Simulation summary

| crystal | space group | case | theory | remark | surface energy γ [J/m²] |
|---|---|---|---|---|---|
| delafossite ScAgO2 | R-3m | (11-20) surface, 8.0 Å film | DFT (r2SCAN) | - | 1.2 |
| Sc4Pt2CuZn | R-3m | (11-20) surface, 9.2 Å film | DFT (r2SCAN) | - | 1.3 |
| Ag$_2$GeS$_2$Se (110) | Cmc2$_1$, no. 36 | 12.0 Å film | hybrid DFT (HSE06) | - | 0.2 |
| RhIn$_2$ (111) | Fm$\bar{3}$m, no. 225 | 14.5 Å film | rMS-RPBEl | - | 0.8 |
| LaZn3Si | I4mm | (100) surface, 4.2 Å film | DFT (PBEsol) | - | 1.3 |
| BaPd2Ga | R-3m | (11-20) surface, 13.1 Å film | DFT (r2SCAN) | - | 0.9 |
| GaAl$_3$As$_3$Sb (11$\bar{2}$0) | P3m1, no. 156 | 10.2 Å film | DFT-LDA | doubtful: it includes the strain energy of another functional's geometry | 0.7 |
| Sn$_2$Ge$_3$Te$_5$ (010) | Cm, no. 8 | 6.4 Å film | hybrid DFT (HSE06) | doubtful: it includes the strain energy of another functional's geometry | 0.3 |
| calcium zinc oxysulfide (11$\bar{2}$0) | P6$_3$mc, no. 186 | 3.7 Å film | DFT-LDA | doubtful: it includes the strain energy of another functional's geometry | 0.8 |
| CaMgGa$_2$Al (100) | I$\bar{4}$m2, no. 119 | 10.6 Å film | DFT-LDA | doubtful: it includes the strain energy of another functional's geometry | 1.1 |
| CdC$_4$N$_2$H$_4$Cl$_2$ (100) | C2/m, no. 12 | 5.8 Å film | PET-OMat-S (machine-learned potential) | - | 0.0 |
| cadmium hexafluorozirconate (001) | Fm$\bar{3}$m, no. 225 | 8.4 Å film | GAM | doubtful: it includes the strain energy of another functional's geometry | 0.2 |